crystal  symmetry  theory  mean interband ε2 from 800 to 2500 nm
tetragonal Zr$_8$Rh$_3$Ag  P4/mmm  r2SCAN  44
orthorhombic CaLaRh$_2$Al  Imm2  r2SCAN  34
orthorhombic Sb  Cmce  r2SCAN+rVV10  13
orthorhombic RuRh$_2$Pt$_2$  Immm  r2SCAN  107
rhombohedral LaSc$_2$Ir$_9$  R$\bar{3}$m  r2SCAN  65
CeRh  Cmcm  r2SCAN  35
monoclinic Sc$_6$Sb$_5$Se  C2/m  r2SCAN  9.7
orthorhombic TiMoGe  Pmmn  r2SCAN  41
Zr4NSe5  C2/m  r2SCAN  6.1
Sc5ZrRu4  P4/mmm  r2SCAN  30
tetragonal V$_4$CoRh$_4$  I4/mmm  r2SCAN  61
orthorhombic CuAgZn$_6$  Pmm2  r2SCAN  19
Cr4GaC2As  P-6m2  r2SCAN  28
orthorhombic Sc$_3$RuRh$_2$Ge$_3$  Amm2  r2SCAN  20
hexagonal Pd$_2$HfGa  P6$_3$/mmc  r2SCAN  21
orthorhombic Sc$_2$IrCuGa$_4$  Amm2  r2SCAN  28
tetragonal Sr$_2$Zn$_3$Al$_4$Sn  P$\bar{4}$m2  r2SCAN  25
rhombohedral Zr$_2$ZnAl$_3$  R$\bar{3}$m  r2SCAN  32
orthorhombic RhPd$_2$PtGe$_2$  Pmc2$_1$  r2SCAN  37
Mg2IrAl3  P63/mmc  r2SCAN  31
tetragonal La$_2$Rh$_4$CuSb$_3$  P$\bar{4}$m2  r2SCAN  33
Ta3V3Rh2  R32  r2SCAN  63
tetragonal YTi$_2$Ga$_2$  I4/mmm  r2SCAN  33
Ca3Ir4Si4  Immm  r2SCAN  34